With OFR2, we obtain for NbAu5 (P2/m) an electronic density of states near the Fermi level (within about 0.4 eV) of 0.756 states/eV per atom. Calculations on TaMo2CrN2 (P4mm) with LDA yield an electronic density of states near the Fermi level (within about 0.4 eV) of 0.519 states/eV per atom, a spin polarization near the Fermi level of 22.96 % and a largest local spin magnetic moment μ_spin of 2.022 μB. Calculations on RuPt (P4/mmm) with BEEF-vdW yield an electronic density of states near the Fermi level (within about 0.4 eV) of 1.451 states/eV per atom. Calculations on Ba2Y2Zn3Ag5 (P1) with r²SCAN+SOC yield an electronic density of states near the Fermi level (within about 0.4 eV) of 0.648 states/eV per atom. With LDA, we obtain for orthorhombic Cu2GeSe3 an electronic density of states near the Fermi level (within about 0.4 eV) of 0.206 states/eV per atom. Calculations on FeIr3 (P4/mmm) (+1.5% biaxial strain in the (001) plane) with PBEsol yield an electronic density of states near the Fermi level (within about 0.4 eV) of 1.097 states/eV per atom, a maximum zone-centre vibrational frequency of the computational cell of 228.6 cm^-1, a largest local spin magnetic moment μ_spin of 2.418 μB, a strain-induced change in total energy of 9.742 meV atom⁻¹ and a ⟨σ_∥⟩ (tension positive) of 7.367 GPa. With r2SCAN, we obtain for PtPbSe (Pca21) an electronic density of states near the Fermi level (within about 0.4 eV) of 0.184 states/eV per atom. With HISS, we obtain for Al2Co (P4/mmm) an electronic density of states near the Fermi level (within about 0.4 eV) of 0.237 states/eV per atom and a maximum zone-centre vibrational frequency of the computational cell of 429.8 cm^-1. Calculations on HfSc3Ta4Ga4 (I4mm) (-4.5% uniaxial strain along [100]) with HSE06 yield an electronic density of states near the Fermi level (within about 0.4 eV) of 0.509 states/eV per atom and a longitudinal stress in uniaxial tension (+) or compression (−) of -14.16 GPa. With HSE06, we obtain for TiMo3Si2C6 (P3m1) an electronic density of states near the Fermi level (within about 0.4 eV) of 0.303 states/eV per atom. Calculations on Pd3NiZn2 (P4/mmm) with PBEsol yield an electronic density of states near the Fermi level (within about 0.4 eV) of 0.743 states/eV per atom, a spin polarization near the Fermi level of -42.85 %, a maximum zone-centre vibrational frequency of the computational cell of 239.3 cm^-1 and a largest local spin magnetic moment μ_spin of 0.569 μB. Calculations on Cr2AlC (C2/m) with r2SCAN yield an electronic density of states near the Fermi level (within about 0.4 eV) of 0.677 states/eV per atom, a spin polarization near the Fermi level of -20.54 % and a largest local spin magnetic moment μ_spin of 0.850 μB. Calculations on Mo3PtS7Te (P3m1) with LDA yield an electronic density of states near the Fermi level (within about 0.4 eV) of 0.272 states/eV per atom. With AM05, we obtain for Fe6Al3VSi2 (Cmmm) (+0.8% uniaxial strain along [001]) an electronic density of states near the Fermi level (within about 0.4 eV) of 0.764 states/eV per atom. Calculations on PtAg3 (Pm-3m) with SG4 yield an electronic density of states near the Fermi level (within about 0.4 eV) of 0.329 states/eV per atom. Calculations on ZnTa3B8 (P6/mmm) with r2SCAN yield an electronic density of states near the Fermi level (within about 0.4 eV) of 0.227 states/eV per atom.